| compound | space group | system | method | remark | result |
|---|---|---|---|---|---|
| β-SiC | - | substitutional Zn impurity at the Si site (Zn_Si), 3C polytype, charge +1, spin 3/2, about Td symmetry, nucleus: C with 4 Si at 1.89 Å, 2.95 Å from the atom with the most spin, mean of 12 alike | HSE06 | - | ¹³C isotropic hyperfine parameter a_iso 3.22 MHz; axial component b of the carbon-13 hyperfine tensor (A∥ = a + 2b) 1.93 MHz; Voronoi atomic spin population ρ 0.051 electrons; atomic s spin population ρs (PAW sphere) 0.002 electrons; p-projected spin magnetization within the atom's PAW sphere 0.031 electrons |
| C | Fd-3m | substitutional Mg neighboring H in an interstitial position (Mg_C–H_i), charge +1, spin 1, about C3v symmetry, nucleus: C with 4 C at 1.50 to 1.60 Å and 1 Mg at 1.99 Å, 1.53 Å from the atom with the most spin, mean of 3 alike | PBEsol on HSE06 geometries | - | ¹³C isotropic hyperfine parameter a_iso -4.55 MHz; axial component b of the carbon-13 hyperfine tensor (A∥ = a + 2b) 1.07 MHz; Voronoi atomic spin population ρ 0.009 electrons |
| 2H-AlN | - | substitutional C impurity at the N site neighboring a substitutional Ge impurity at the Al site (C_N–Ge_Al), charge +1, spin 1/2, about Cs symmetry, nucleus: C with 1 Ge at 1.89 Å and 3 Al at 1.97 to 2.10 Å, part of the defect and with the most spin | r2SCAN on HSE06 geometries | in a test radical the isotropic part was over 25% off the all-electron value | ¹³C isotropic hyperfine parameter a_iso 74.2 MHz; axial component b of the carbon-13 hyperfine tensor (A∥ = a + 2b) 55.3 MHz |
| monoclinic ZrO2 | P2_1/c | substitutional C impurity at the O site neighboring a substitutional Si impurity at the Zr site (C_O–Si_Zr), charge -1, spin 1/2, on the O site with 4 Zr at a mean 2.21 Å, about C1 symmetry, nucleus: C with 1 Si at 1.86 Å and 3 Zr at 2.35 to 2.57 Å, part of the defect and with the most spin | DD-PBE0 on HSE06 geometries | this charge is never the stable one | ¹³C isotropic hyperfine parameter a_iso 46.0 MHz; axial component b of the carbon-13 hyperfine tensor (A∥ = a + 2b) 59.1 MHz; Voronoi atomic spin population ρ 0.713 electrons |